First-principles data

Compound, Case, Theory, Remark, Result
SiI2(ads) → SiI(ads) + I(ads) on NiSi(111) with mixed Ni/Si termination, -, harmonic transition-state theory on RPBE//rev-vdW-DF2, "the surface itself rearranges; a bond is so stretched that an adsorbate may be little more than its pieces; the saddle has no imaginary mode on a rigid slab; the barrier may be too low, as DFT didn't follow the whole path", log10 k_fwd (s⁻¹) at 200 °C 11.9; log10 k_fwd (s⁻¹) at 300 °C 11.9; log10 k_fwd (s⁻¹) at 400 °C 11.9
otherwise H-terminated 4H-SiC(0001), "reaction Br* + H* → HBr(g) (recombinative desorption) at two neighbouring top atoms (Si-Br and Si-H), 0.98 nm² surface cell", HSE06-D3(BJ)//r²SCAN+rVV10, "its k-points omit Γ, so the gap may be too wide", "theoretical thin-slab Eg including surface states prior to reaction 3.75 eV; pre-reaction HOMO level of the slab relative to E_vac -6.68 eV; vacuum-aligned lowest empty level of the slab before the surface reaction -2.93 eV; theoretical gap between the highest occupied and lowest unoccupied levels of the reacted thin slab (surface states included, any gaseous product removed) 2.11 eV; ε_HOMO of the product slab relative to the vacuum level after removal of any volatile product -5.53 eV; slab ε_LUMO referenced to the vacuum level (after the step, any evolved gas removed) -3.42 eV"
a-InZnO (In:Zn = 5:1), "In atom (bonded to 5 O; 3.73 Å from the defect) at an O vacancy holding one H (charge +1; as H on metal; the missing O was bonded to 1 In and 2 Zn; nearest metals In at 1.8 Å, Zn at 2.1 Å, Zn at 2.7 Å, In at 3.6 Å and In at 3.6 Å)", HSE06 on r²SCAN geometries, "such values missed their lab check, which had only other elements; a learned potential made the glass", ¹¹⁵In quadrupolar coupling constant C_Q 241 MHz
polar Pca2₁ phase of Hf0.5Zr0.5O2 with 6.25 cat.% Lu and compensating vacancies on 1.56% of O sites, "zero stress, single Hf15Zr15Lu2O63 SQS, homogeneous polarization switching via Pbcm, O ions crossing the cation planes", DFT-r2SCAN, not checked against measurements, polarisation switching barrier 162.8 meV per formula unit; E_reversed − E_initial (dopants fixed in place) 3.2 meV per formula unit; half of the polarisation reversal 2P_s along the c-axis 67.6 μC/cm2
the reaction Ir(acac)3(g) + Al(C2H5)3(g) → IrAl(s) + 3 CH2CCHCCH(g) + 3 C2H4(g) + 6 H2O(g), acac: acetylacetonate, RPBE//rev-vdW-DF2, "this method missed its lab check, putting depositions too far uphill", "reaction energy (electronic) 9.20 eV; reaction free energy ΔG(T = 200 °C, pi = 1 bar for each gas) 0.53 eV; reaction free energy ΔG(T = 300 °C, pi = 1 bar for each gas) -1.11 eV; reaction free energy ΔG(T = 400 °C, pi = 1 bar for each gas) -2.73 eV"
α-cristobalite SiO2 (101) with silanol number αOH = 4.9 nm⁻² (single silanols), "surface O atom (bonded to H and Si, and to Al of the adsorbate; 0.1 Å above the adsorbate-free surface's top heavy atom) beside intact adsorbed AlCl, at a coverage of 0.61/nm²", PBEsol ΔSCF on r²SCAN+rVV10 geometries, "its lab check passed, but had no case like this; at best metastable, as a reacted form is lower", binding energy Eb of the oxygen 1s level with respect to the vacuum level of the surface without adsorbates (calibrated to one measured line) 539.25 eV; O 1s CLS relative to the substrate component 1.31 eV
a-InGaO (In:Ga = 2:1), "In atom (bonded to 5 O; 2.99 Å from the defect) at interstitial H (charge -1; as H on metal; nearest metals In at 1.9 Å, In at 1.9 Å, In at 2.8 Å, In at 3.0 Å and In at 3.3 Å)", LAK on r²SCAN geometries, "such values missed their lab check, which had only other elements; a learned potential made the glass; usually not the lowest form at this charge; includes a lasting rearrangement of the glass", ¹¹⁵In quadrupolar coupling constant C_Q -126 MHz
CCC/Mo3Si(110) (Si-terminated), -, RPBE//rev-vdW-DF2, the same calculation in rev-vdW-DF2 missed its lab check, formation energy w.r.t. CH4(g) + H2(g) 6.53 eV
reorganized amorphous InGaZnO4 surface with OH termination after HCl adsorption to a coverage of 6.9 nm⁻², surface unit cell of 1.16 nm², r²SCAN+rVV10, "a rebuilt layer, which a real surface needn't reach; from a provisional projection; one patch of a glass that a learned potential made", "back-bond strength as mean ICOHP before modification, In–O bonds that stay intact at surface In bonding to 1 added Cl -3.54 eV; back-bond strength as mean ICOHP after modification, intact In–O bonds of surface In bonded to 1 added Cl -3.38 eV"
Co(iPr-amd)2 adsorbed on Co(0001), "iPr-amd: N,N'-diisopropylacetamidinate", optB88-vdW//rev-vdW-DF2, the same calculation in rev-vdW-DF2 missed its lab check on binding energies, "harmonic-oscillator adsorption free energy at 10 Pa, 200 °C -1.56 eV; harmonic-oscillator adsorption free energy at 10 Pa, 300 °C -1.20 eV; harmonic-oscillator adsorption free energy at 10 Pa, 400 °C -0.84 eV"
amorphous HfO2 surface bearing 6.7 OH groups per nm², "tetrakis(tert-butoxo)hafnium adsorbed on a full inhibitor layer of acetylacetone (enol) (bound by Hacac + OH* → C5H7O2* + H2O; 3.3 per nm²), less one molecule per cell,, 1.19 nm² surface unit cell", HSE06-D3(BJ)//r²SCAN+rVV10, not checked against measurements; crowded by its periodic images; one patch of a glass that a learned potential made, E_ads of the molecule (negative = bound) -0.97 eV
gaseous Si(SiMe3)Cl3, name: trichloro(trimethylsilyl)silane, B2GP-PLYP-D3(BJ)//ωB97X-D3(BJ), -, ionization energy without geometry relaxation 9.70 eV; adiabatic ionization energy 8.82 eV